Simulation summary

## a-HfO2 on a-In2O3, O atom (bonded to 1 H at 0.97 Å and 2 In at 2.10 to 2.22 Å; bonded to the added H; 3.0 Å into the amorphous In2O3 from the interface) at Al on In's site with added H (charge +1; 3.5 Å into the amorphous In2O3 from the interface) in a stack
PBEsol ΔSCF on HSE06 geometries results
remark: atoms' shifts narrowly missed their lab check; one small model of the interface; includes a wider rearrangement of the stack
core-level O 1s binding-energy shift (relative to the same atom without the defect): 1.87 eV
initial-state part of the O 1s shift (relative to the same atom without the defect): 1.03 eV
final-state (screening) part of the O 1s shift (relative to the same atom without the defect): 0.84 eV

## In-Ga-Zn oxide (amorphous, 2:1:3 metal atomic ratio), O atom (of a hydroxyl; neighbours Ga at 1.91 Å (which has 4 O), Zn at 2.23 Å (5 O), In at 2.30 Å (6 O); H at 1.012 Å; 1.01 Å from the defect) at interstitial H (charge +1; as a hydroxyl; nearest metals Ga at 2.2 Å, Zn at 2.4 Å, Zn at 2.6 Å, Ga at 2.9 Å and In at 2.9 Å)
LAK ΔSCF on r2SCAN geometries results
remark: a learned potential made the glass; without the cell's charged background, about 0.2 eV higher per unit of positive charge
core-level O 1s binding-energy shift (relative to its element's mean in the defect-free film): 1.84 eV

## h-BN (space group P6_3/mmc), O–Be complex (O_N–Be_B), at the measured lattice, charge 0, atom: O with 2 B at 1.44 Å and 1 Be at 1.58 Å, part of the defect
PBEsol ΔSCF on r2SCAN geometries results
remark: such values missed their lab check
core-level O 1s binding-energy shift (relative to O on N's site at charge +1): -1.98 eV

## TaN(001)/a-Al2O3/TaN(001) stack with 4.8 extra O atoms per nm², O atom (bonded to 1 Ta at 1.86 Å and 1 Al at 1.91 Å with an angle of 109°; bonded to the added Ta; 4.1 Å into the amorphous Al2O3 from the electrode's outer plane) at Ta on Al's site (2.4 Å into the amorphous Al2O3 from the electrode's outer plane) in a stack
LAK ΔSCF on r2SCAN geometries results
remark: atoms' shifts narrowly missed their lab check; one small model of the interface; the stack has a lower, rebuilt form; the shift's zero is unsure by a few tenths of an eV
core-level O 1s binding-energy shift (relative to the mean line 3 to 5.5 Å from the metal in the amorphous Al2O3 without the defect): -1.07 eV

## non-crystalline In-Zn oxide of metal composition In:Zn = 1:3, O atom (neighbours Zn at 1.92 Å (which has 3 O), Zn at 1.98 Å (4 O), In at 2.15 Å (6 O); 2.23 Å from the defect) at an O vacancy with one H 3.9 Å away (charge -1; as H on metal; the missing O was bonded to 1 In and 3 Zn; the metals nearest to the vacant site are Zn at 1.5 Å, Zn at 1.7 Å, Zn at 1.8 Å, Zn at 2.6 Å and Zn at 2.9 Å)
r2SCAN ΔSCF results
remark: not checked against measurements; a learned potential made the glass; metals trap two of the electrons, and in HSE06 such forms are almost never as stable as charge +1; without the cell's charged background, about 0.2 eV higher per unit of positive charge
core-level O 1s binding-energy shift (relative to its element's mean in the defect-free film): -0.71 eV

## HfO2 on Si(001), O atom (bonded to 2 Si at 1.72 to 1.77 Å and 1 Hf at 2.49 Å; 2.3 Å from the defect's centre; 0.6 Å into the amorphous HfO2 from the interface) at an O vacancy (charge 0; 1.0 Å into the amorphous HfO2 from the interface) in a stack
r2SCAN ΔSCF on HSE06 geometries results
remark: atoms' shifts narrowly missed their lab check; one small model of the interface
core-level O 1s binding-energy shift (relative to the same atom without the defect): -0.08 eV

## non-crystalline In-Ga oxide of metal composition In:Ga = 2:1, O atom (neighbours Ga at 1.88 Å (which has 4 O), In at 2.10 Å (5 O), In at 2.12 Å (5 O); 3.07 Å from the defect) at an O vacancy holding one H (charge -1; as H on metal; the missing O was bonded to 2 In and 1 Ga; nearest metals Ga at 1.9 Å, In at 2.2 Å, In at 2.3 Å, In at 3.0 Å and In at 3.6 Å)
LAK ΔSCF on r2SCAN geometries results
remark: not checked against measurements; a learned potential made the glass; it may ionize in a larger cell; metals trap two of the electrons, and in HSE06 such forms are almost never as stable as charge +1; includes a lasting rearrangement of the glass; without the cell's charged background, about 0.2 eV higher per unit of positive charge
core-level O 1s binding-energy shift (relative to its element's mean in the defect-free film): -0.02 eV

## non-crystalline Ga-Zn oxide of metal composition Ga:Zn = 1:1, O atom (of a hydroxyl; neighbours Ga at 1.87 Å (which has 4 O), Zn at 2.00 Å (4 O); H at 0.966 Å; 0.97 Å from the defect) at interstitial H (charge +1; as a hydroxyl; nearest metals Ga at 2.4 Å, Zn at 2.6 Å, Ga at 3.2 Å, Zn at 3.4 Å and Zn at 3.6 Å)
HSE06 ΔSCF on r2SCAN geometries results
remark: a learned potential made the glass; includes a lasting rearrangement of the glass; without the cell's charged background, about 0.2 eV higher per unit of positive charge
core-level O 1s binding-energy shift (relative to its element's mean in the defect-free film): 1.62 eV

## amorphous SiO2 on amorphous InGaZnO4 (model 2), O atom (bonded to 2 Si at 1.62 to 1.64 Å and 1 In at 2.48 Å; 5.0 Å from the defect's centre; 0.5 Å into the amorphous SiO2 from the interface) at an O vacancy (charge 0; 2.9 Å into the amorphous SiO2 from the interface) in a stack
r2SCAN ΔSCF on HSE06 geometries results
remark: atoms' shifts narrowly missed their lab check; one small model of the interface; includes a wider rearrangement of the stack; atoms move off their sites; the carrier is trapped on other atoms nearby; includes this model's interface dipole; not converged with the cell's size
core-level O 1s binding-energy shift (relative to the mean line inside the amorphous InGaZnO4 without the defect): 2.08 eV

## monoclinic ZrO2 (space group P21/c), Hf on Zr's site next to interstitial F, charge -1, atom: O with 2 Zr at 2.07 Å, 1 Hf at 2.13 Å and 1 F at 2.45 Å, 2.1 Å from the defect
HSE06 ΔSCF on r2SCAN geometries results
remark: such values missed their lab check
core-level O 1s binding-energy shift (relative to the same site in the perfect crystal): -0.27 eV
core-level O 1s binding-energy shift (relative to the mean over O's sites in the perfect crystal): -0.52 eV

## non-crystalline Ga-Zn oxide of metal composition Ga:Zn = 1:2, O atom (neighbours Ga at 1.81 Å (which has 4 O), Zn at 1.94 Å (4 O), Zn at 2.02 Å (4 O), Zn at 2.21 Å (4 O)), defect-free, quenched sample 4
HSE06 ΔSCF on r2SCAN geometries results
remark: not checked against measurements; a learned potential made the glass
core-level O 1s binding-energy shift (relative to its element's mean in the defect-free film): 0.15 eV

## clean Rh(111) surface, O atom (in C4CrO4; bonded to C, and to Rh of the surface; one of 2 alike) of reacted Cr(CO)6 (split into C4CrO4 (on Rh) and 2 × CO (on Rh)), coverage 1.01 per nm²
RPBE ΔSCF on r2SCAN+rVV10 geometries results
remark: not checked against measurements; other products may be lower
core-level O 1s binding-energy shift (relative to O bonded to C in gaseous Cr(CO)6, after adding the adsorbate-free surface's work function): -3.71 eV